PET-OMat-S (machine-learned potential) run on As1 Ga4 In1 Sb4 in R3m, rhombohedral, neutral point defect As_Sb (site 4 of 4), 30-atom cell, from the pure elements finished: E_form = -0.21 eV
DFT (LDA) run on LaY5Sb6 in C2/m, (010) surface, 6.5 Å film finished: WF = 4.20 eV
DFT-HSE06 run on Ag1 S8 V4 in I-4m2, tetragonal, (001) surface, 4.8 Å film finished: largest on-site spin moment = 1.453 μB
DFT-PBEsol run on Al4 Cu2 Ir2 Ru1 in C2, monoclinic, point defect Co_Ru, 1 in 4 finished: substitution energy E_sub = -0.55 eV